Calculated properties

According to DFT-r2SCAN, Na2YF6 [P-62m] has a perceptual lightness L* of 5, a CIELAB red-green coordinate a* of 6, a yellowness (b*) of -8 and a C* of 10.
At the DFT-r2SCAN level, Zr2InN [Cmcm] shows a perceptual lightness L* of 76, a CIELAB red-green coordinate a* of -1, a yellowness (b*) of -1 and a C* of 1.